{"compound": "Al8As5P3", "space_group": "No. 6", "system": "ε_[001] = -2.4%, uniaxial", "method": "HSE06@PBE", "computed smallest direct gap [eV]": 1.968}
{"compound": "Mo2SSe2Te", "space_group": "P3m1", "system": "-2.25% uniaxial strain along [0001], other dimensions held", "method": "PBE+D3(BJ)", "computed band gap [eV]": 0.31}
{"compound": "KLaO6Sn2", "space_group": "No. 123", "system": "+0.8% (001) biaxial strain", "method": "DFT (PBEsol)", "volume [Å³ per atom]": 13.5}
{"compound": "AsGa6P5", "space_group": "No. 8", "method": "DFT (PBE)", "hole mass (harmonic mean over directions) [m_e]": 0.182}
{"compound": "CCuNTe", "space_group": "No. 160", "method": "DFT (PBEsol)", "elastic constant C13 [GPa]": 24.88, "elastic constant C33 [GPa]": 157.6, "elastic constant C44 [GPa]": 7.47, "Poisson's ratio (Hill average)": 0.350, "longitudinal speed of sound in a polycrystal [km/s]": 3.939, "transverse speed of sound in a polycrystal [km/s]": 1.892}
{"compound": "KO4TeV", "space_group": "No. 173", "method": "PBE+U", "volume [Å³ per atom]": 19.0}
{"compound": "cadmium fluoride", "system": "two-dimensional structure, biaxial in-plane strain ε = +2%", "method": "DFT (r2SCAN)", "mean in-plane stress, positive in tension [N/m]": 1.145}
{"compound": "Fe2LaO6Pb", "space_group": "No. 155", "method": "DFT (PBEsol)", "volume [Å³ per atom]": 11.2}
{"compound": "BrNbSb", "space_group": "No. 156", "system": "-0.5% (0001) biaxial strain", "method": "vdW-DF-cx", "density of states within about 0.2 eV of the Fermi level [states/eV per atom]": 0.649, "mean Fermi velocity [10⁵ m/s]": 3.676, "energy relative to the unstrained cell [meV/atom]": 0.436, "mean in-plane stress, positive in tension [GPa]": -0.803}
{"compound": "Al5CuIr", "space_group": "No. 187", "system": "+1.5% (0001) biaxial strain", "method": "PET-OMAD-S (machine-learned potential)", "energy relative to the unstrained cell [meV/atom]": 2.767, "mean in-plane stress, positive in tension [GPa]": 1.929}
{"compound": "Al8As7Bi", "space_group": "No. 25", "method": "PET-OMat-S (machine-learned potential)", "shear modulus (Hill average) [GPa]": 37.13, "Young's modulus (Hill average) [GPa]": 92.92, "Poisson's ratio (Hill average)": 0.251, "longitudinal speed of sound in a polycrystal [km/s]": 5.286, "transverse speed of sound in a polycrystal [km/s]": 3.046, "elastic Debye temperature [K]": 346.1}
{"compound": "aluminum antimonide", "space_group": "No. 166", "system": "under 8 GPa", "method": "rSCAN", "density of states within about 0.2 eV of the Fermi level [states/eV per atom]": 0.461, "mean Fermi velocity [10⁵ m/s]": 15.31}
{"compound": "CdHgS2", "space_group": "No. 156", "system": "+1.6% (10-10) biaxial strain", "method": "DFT (PBE)", "computed band gap [eV]": 0.18}
{"compound": "VW3Zr2", "space_group": "No. 65", "method": "DFT (r2SCAN)", "density of states within about 0.2 eV of the Fermi level [states/eV per atom]": 0.999}
{"compound": "Mo4S5Se3", "space_group": "No. 8", "system": "-2.4% (100) biaxial strain", "method": "PBE+D3(BJ)", "hole mass (harmonic mean over directions) [m_e]": 0.984, "energy relative to the unstrained cell [meV/atom]": 18.14, "mean in-plane stress, positive in tension [GPa]": -6.725}
{"compound": "Sr2HfPbO6", "space_group": "I4/m", "method": "r2SCAN+rVV10", "remark": "doubtful", "hole mass (harmonic mean over directions) [m_e]": 2.488}
{"compound": "Ga2In3PSb4", "space_group": "No. 160", "method": "PET-OMAD-S (machine-learned potential)", "remark": "without LO-TO splitting", "top optical phonon [cm⁻¹]": 328}
{"compound": "BiScSe2Te", "system": "two-dimensional structure", "method": "DFT (PBEsol)", "computed smallest direct gap [eV]": 0.734}
{"compound": "cubic perovskite NbO3Sr", "system": "fixed BaNbO3 cell", "method": "TPSS", "computed band gap [eV]": 0.00}
{"compound": "InGaP2", "space_group": "P3m1", "system": "+1.5% biaxial strain in the (0001) plane", "experiment": "unstrained Ga0.5In0.5P (alloy, F-43m): band gap 1.9 eV (298 K, direct, disordered, lattice-matched to GaAs, spectroscopic ellipsometry)", "method": "vdW-DF", "computed smallest direct gap [eV]": 0.226}
{"compound": "LaIn3", "space_group": "Pm-3m", "method": "DFT (PBE)", "remark": "doubtful", "mean Fermi velocity [10⁵ m/s]": 6.122}
{"compound": "GeO6Si2", "space_group": "No. 5", "system": "[001] axis strained by +2.4%, remaining dimensions unchanged", "method": "DFT (PBEsol)", "mean distance to the nearest neighbour [Å]": 1.640}
{"compound": "Li2NbO6Ta", "space_group": "No. 5", "system": "-1.5% (001) biaxial strain", "method": "DFT (PBE)", "mean electron mass [electron masses]": 1.66}
{"compound": "CsF6RbSn", "space_group": "No. 164", "system": "P-3m1 site ordering, fraction of unlike pairs = 100%", "method": "DFT (PBE)", "remark": "doubtful", "hole mass (harmonic mean over directions) [m_e]": 8.065}